Simulation summary

r2SCAN+rVV10 predicts that the reaction O-H* + ZrCp(NMe2)3 → O-Zr(C5H5)(NMe2)2* + HNMe2 (first ligand exchange) on hydroxylated monoclinic HfO2(001), with 7.6 bridging OH per nm² (1.06 nm² cell) has a Zr–O distance for the bond formed in the reaction, in the product of 2.27 Å.